DFT results

| Crystal | System | Functional | Remark | Reaction enthalpy at 298 K [eV] |
|---|---|---|---|---|
| reaction 2 MoOCl3(g) + 2/3 B2H6(g) → Mo(s) + MoO2Cl2(g) + 4/3 BCl3(g) + 2 H2(g) | - | ωB97M-V with measured sublimation enthalpies | this method missed its lab check | -2.52 |
| reaction Ru(acac)2(CO)2(g) + 6 Zn(C2H5)2(g) → Ru(s) + 6 Zn(g) + 15 C2H4(g) + 6 CO(g) + 7 H2(g) | acac: acetylacetonate | ωB97M-V with measured sublimation enthalpies | this method missed its lab check | 18.16 |